Simulation summary

At the HSE06 level, the S_N-Si_Al complex in wurtzite aluminum nitride (ground-state structure at each charge state q) (remark: not checked against measurements) shows a transition level above valence band (+1/0) of 4.29 eV, a pressure coefficient of the transition level's height above the valence band (+1/0) of 15 meV/GPa and a pressure coefficient of the transition level's depth below the conduction band (+1/0) of 29 meV/GPa.
At the DD-RSH-CAM level, the point defect Bi_Si in zircon-type hafnium silicate (remark: spin-orbit coupling matters here, and is left out; an unsure finite-size correction; the carriers may be the host's own; a charge may not be stable; this method missed its lab check) shows a transition level above valence band (-4/-5) of 8.06 eV and a transition level below conduction band (-4/-5) of 0.83 eV.
According to r2SCAN+rVV10 + spin-orbit coupling, O adatom on free-standing monolayer SnO (remark: the adatom has sunk in, nearly as a split interstitial; one charge is never the lowest in HSE06 (negative U); such values missed their lab check) has a transition level above valence band (0/-1) of 2.39 eV, a transition level below conduction band (0/-1) of 1.02 eV and a transition level relative to the vacuum level (0/-1) of -3.47 eV.
At the DD-r2SCAN level, the point defect Sr_La in A-type lanthanum oxide (total magnetic moment 1 μB for q = 0 and 0 μB for q = -1) (remark: the same atoms are lower as another defect; the host itself traps this carrier about as well) shows a transition level above valence band (0/-1) of 1.00 eV and a transition level below conduction band (0/-1) of 5.03 eV.
According to HSE06, the point defect Re_As in monoclinic arsenic triselenide [C2/m, no. 12] (4i site, CN = 6 (Se), mean d = 2.68 Å) (remark: spin-orbit coupling matters here, and is left out; less sure for a partly filled d or f shell; a charge may not be stable; this method missed its lab check) has a transition level above valence band (+2/+1) of 0.09 eV, a transition level below conduction band (+2/+1) of 0.93 eV, a transition level above valence band (-1/-2) of 0.98 eV and a transition level below conduction band (-1/-2) of 0.05 eV.
According to HSE06, the point defect Ni_Sn in ordered inverse spinel zinc orthostannate [P4122, no. 91] (remark: less sure for a partly filled d or f shell; the host's gap may be too narrow; this method missed its lab check) has a transition level above valence band (0/-1) of 1.70 eV, a transition level below conduction band (0/-1) of 1.61 eV, a transition level above valence band (-1/-2) of 2.36 eV and a transition level below conduction band (-1/-2) of 0.95 eV.
According to DD-r2SCAN, N on O's site next to Sn on Si's site in alpha-quartz SiO2 [P3221] (in its lowest form at each charge) (remark: its two charges lie on unlike sites or axes; not checked against measurements) has a transition level above valence band (0/-1) of 5.53 eV, a pressure coefficient of the transition level's height above the valence band (0/-1) of 14 meV/GPa and a pressure coefficient of the transition level's depth below the conduction band (0/-1) of 115 meV/GPa.
At the HSE06 level, the point defect K_Sc in monoclinic ScAl7N8 [Cm, no. 8] (ordered alloy) (remark: the host's gap may be too narrow) shows a transition level above valence band (+2/+1) of 0.74 eV, a transition level below conduction band (+2/+1) of 4.61 eV, a transition level above valence band (+1/0) of 1.43 eV, a transition level below conduction band (+1/0) of 3.91 eV, a transition level above valence band (0/-1) of 1.92 eV and a transition level below conduction band (0/-1) of 3.42 eV.
At the HSE06 level, the point defect H_F in orthorhombic yttrium fluoride [Pnma, no. 62] (Wyckoff site 8d, coordinated by 3 Y and 8 F at an average distance of 2.55 Å) (remark: a charge may not be stable; the carriers may be the host's own; the host's gap may be too narrow) shows a transition level above valence band (-3/-4) of 9.97 eV and a transition level below conduction band (-3/-4) of 0.26 eV.
At the HSE06 level, K on Zn's site in zinc-blende ZnTe (remark: spin-orbit coupling matters here, and is left out; a charge may not be stable; not checked against measurements) shows a transition level above valence band (0/-1) of 0.45 eV and a transition level below conduction band (0/-1) of 1.87 eV.
At the HISS level, the Ge_Ga-V_Ga complex in wurtzite gallium nitride (total magnetic moment 3 μB for q = +1 and 2 μB for q = 0) (remark: the spin is unsure; this method missed its lab check) shows a transition level above valence band (+1/0) of 1.43 eV and a transition level below conduction band (+1/0) of 2.63 eV.
At the r2SCAN with HSE06 band edges level, Ir on Ti's site in rhombohedral BaTiO3 [R3m] (remark: spin-orbit coupling matters here, and is left out; less sure for a partly filled d or f shell; a charge may not be stable; the host's gap is unsure) shows a transition level above valence band (+4/+3) of 0.47 eV, a transition level below conduction band (+4/+3) of 3.49 eV, a transition level above valence band (+2/+1) of 1.75 eV, a transition level below conduction band (+2/+1) of 2.21 eV, a transition level above valence band (+1/0) of 1.93 eV and a transition level below conduction band (+1/0) of 2.03 eV.
At the DD-r2SCAN level, the Mg_Ga-S_O complex in β-gallium oxide [C2/m, no. 12] (ground-state structure at each charge state q) (remark: not checked against measurements) shows a transition level above valence band (+3/+1) of 2.32 eV, a pressure coefficient of the transition level's height above the valence band (+3/+1) of -14 meV/GPa and a pressure coefficient of the transition level's depth below the conduction band (+3/+1) of 59 meV/GPa.
At the HSE06 level, the C_Si-Zn_Si complex in silicon-I (ground-state structure at each charge state q) shows a transition level above valence band (-1/-2) of 0.67 eV, a pressure coefficient of the transition level's height above the valence band (-1/-2) of -5 meV/GPa and a pressure coefficient of the transition level's depth below the conduction band (-1/-2) of -13 meV/GPa.
At the DD-r2SCAN level, the La_Ca-O_F complex in cubic calcium fluoride [Fm-3m, no. 225] (ground-state structure at each charge state q) (remark: not checked against measurements) shows a transition level above valence band (+1/0) of 5.59 eV, a pressure coefficient of the transition level's height above the valence band (+1/0) of -11 meV/GPa and a pressure coefficient of the transition level's depth below the conduction band (+1/0) of 82 meV/GPa.
At the HSE06 level, the point defect N_i in cubic Al8SbAs7 [F-43m, no. 216] (ordered alloy) (remark: a lower state may be missing; this method missed its lab check) shows a transition level above valence band (+1/0) of 0.23 eV, a transition level below conduction band (+1/0) of 1.44 eV, a transition level above valence band (0/-1) of 1.17 eV, a transition level below conduction band (0/-1) of 0.49 eV, a transition level above valence band (-1/-3) of 1.20 eV and a transition level below conduction band (-1/-3) of 0.46 eV.
According to HISS, the point defect Cr_Cd in sphalerite-type cadmium telluride (total magnetic moment 4 μB for q = 0 and 5 μB for q = -1) (remark: this method missed its lab check) has a transition level above valence band (0/-1) of 1.56 eV and a transition level below conduction band (0/-1) of 0.29 eV. Measurements on CdTe (F-43m) find a defect level above the valence band of 1.3 eV (for Cr, single acceptor (0/-)).
At the DD-r2SCAN level, the point defect V_O in wurtzite beryllium oxide (total magnetic moment 0 μB for q = -2 and 1 μB for q = -3) (remark: one charge is never the lowest (negative U)) shows a transition level above valence band (-2/-3) of 10.07 eV and a transition level below conduction band (-2/-3) of 1.64 eV.
According to rev-vdW-DF2, Al-for-Ge substitution in suspended single-layer GeSe with puckered (phosphorene-like) structure (remark: such values missed their lab check) has a transition level above valence band (+1/0) of 0.52 eV, a transition level below conduction band (+1/0) of 0.67 eV, a transition level relative to the vacuum level (+1/0) of -4.19 eV, a transition level above valence band (0/-1) of 0.84 eV, a transition level below conduction band (0/-1) of 0.35 eV and a transition level relative to the vacuum level (0/-1) of -3.87 eV.
At the r2SCAN with HSE06 band edges level, interstitial W in ferroelectric LiTaO3 [R3c] (remark: a lower state may be missing; spin-orbit coupling matters here, and is left out; less sure for a partly filled d or f shell; the host's gap is unsure; the guest may have taken a host atom's site) shows a transition level above valence band (+2/0) of 4.26 eV and a transition level below conduction band (+2/0) of 1.18 eV.
At the r2SCAN level, the V_O-V_O complex in corundum (alumina) (total magnetic moment 0 μB for q = +2 and 1 μB for q = +1) (remark: this method missed its lab check) shows a transition level above valence band (+2/+1) of 2.90 eV and a transition level below conduction band (+2/+1) of 4.26 eV.
According to r2SCAN+rVV10, Sb_Hf defect in a free-standing 1T-HfS2 monolayer (remark: such values missed their lab check) has a transition level above valence band (+1/0) of 0.45 eV, a transition level below conduction band (+1/0) of 1.18 eV, a transition level relative to the vacuum level (+1/0) of -6.26 eV, a transition level above valence band (0/-1) of 0.73 eV, a transition level below conduction band (0/-1) of 0.90 eV and a transition level relative to the vacuum level (0/-1) of -5.98 eV.
At the r2SCAN level, La on Hf's site next to Ta on Hf's site in HfZrO4 [Pc] (an ordered alloy, in its lowest form at each charge) (remark: not checked against measurements) shows a transition level above valence band (0/-1) of 4.10 eV, a pressure coefficient of the transition level's height above the valence band (0/-1) of 15 meV/GPa and a pressure coefficient of the transition level's depth below the conduction band (0/-1) of -2 meV/GPa.
According to HSE06, the point defect K_Nb in B-niobium pentoxide (remark: the host's gap is unsure) has a transition level above valence band (+4/+3) of 1.47 eV, a transition level below conduction band (+4/+3) of 2.61 eV, a transition level above valence band (+3/0) of 1.52 eV, a transition level below conduction band (+3/0) of 2.56 eV, a transition level above valence band (0/-1) of 1.66 eV and a transition level below conduction band (0/-1) of 2.42 eV.
According to HSE06, Zn on Cu's site in Cu2O [Pn-3m] (net spin 0 μB at charge +1 and 1 μB at charge 0) has a transition level above valence band (+1/0) of 1.34 eV and a transition level below conduction band (+1/0) of 0.69 eV.
At the r2SCAN level, the point defect Pd_In in bixbyite indium oxide [Ia-3, no. 206] (In site in a shell of 6 O, mean radius 2.18 Å, charge states +1 and 0 with net moments of 0 μB and 1 μB respectively) (remark: one charge would lose its carrier to a band; this method missed its lab check) shows a transition level above valence band (+1/0) of 1.76 eV and a transition level below conduction band (+1/0) of -0.09 eV.
According to dielectric-dependent range-separated hybrid r2SCAN, In adatom on freestanding monolayer 1T-ZrS2 (remark: the defect holds the carrier little better than the perfect sheet does; such values missed their lab check) has a transition level above valence band (+2/+1) of 0.20 eV, a transition level below conduction band (+2/+1) of 2.66 eV and a transition level relative to the vacuum level (+2/+1) of -7.31 eV.
At the r2SCAN+rVV10 with HSE06 band edges level, the point defect C_Bi in monoclinic BiSbTe3 [P2/m, no. 10] (ordered alloy) (remark: an unsure finite-size correction; spin-orbit coupling matters here, and is left out; a charge may not be stable; this method missed its lab check) shows a transition level above valence band (+1/0) of 0.26 eV, a transition level below conduction band (+1/0) of 0.35 eV, a transition level above valence band (0/-1) of 0.43 eV and a transition level below conduction band (0/-1) of 0.17 eV.
According to HSE06, the point defect Rh_Al in cubic Al4Sb3As [P-43m, no. 215] (ordered alloy) (remark: spin-orbit coupling matters here, and is left out; less sure for a partly filled d or f shell; a lower state may be missing) has a transition level above valence band (+1/0) of 0.31 eV, a transition level below conduction band (+1/0) of 1.11 eV, a transition level above valence band (0/-1) of 0.93 eV and a transition level below conduction band (0/-1) of 0.50 eV.
At the HSE06 level, the point defect K_Ge in tetragonal germanium dioxide (remark: a charge may not be stable; the host's gap may be too narrow) shows a transition level above valence band (-1/-2) of 1.53 eV, a transition level below conduction band (-1/-2) of 2.25 eV, a transition level above valence band (-2/-3) of 1.76 eV and a transition level below conduction band (-2/-3) of 2.01 eV.
At the HISS level, Pd on Zr's site in monoclinic ZrO2 [P21/c] (net spin 1 μB at charge -1 and 0 μB at charge -2, in a metastable form at charge -1) (remark: this method missed its lab check) shows a transition level above valence band (-1/-2) of 2.31 eV and a transition level below conduction band (-1/-2) of 3.83 eV.
According to HSE06, the point defect Cr_Zr in orthorhombic lead zirconate (remark: less sure for a partly filled d or f shell; the host's gap is unsure; this method missed its lab check) has a transition level above valence band (-1/-2) of 3.54 eV and a transition level below conduction band (-1/-2) of 0.38 eV.